First-principles data

When gaseous Zr(OMe)4(OH2)⁺ (doublet, cation of: aquatetramethoxozirconium) is calculated with ωB97X-D3(BJ), the maximum Hirshfeld spin population on a single methoxide ligand is 0.95 and the Hirshfeld spin population on the aqua ligand is 0.0.

We ran ωB97X-D3(BJ) on gaseous Si(OMe)3(OAc)⁺ (doublet, cation of: (acetato)trimethoxysilane) and found that its maximum Hirshfeld spin population on a single methoxide ligand is 0.37 and its Hirshfeld spin population on the acetato ligand is 0.61.